First-principles data

low-density non-crystalline InGaZnO4 (mass density 4.75 g/cm³), 9 non-hydroxyl O atoms (those within 4 Å of the defect) at interstitial H (charge +1; as a hydroxyl; nearest metals In at 2.6 Å, In at 2.6 Å, Zn at 2.8 Å, In at 2.8 Å and Zn at 3.0 Å); r2SCAN (remark: not checked against measurements; a learned potential made the glass; without the cell's charged background, about 0.2 eV higher per unit of positive charge); mean O 1s ΔBE (initial state, same atoms, defective minus defect-free): 0.06 eV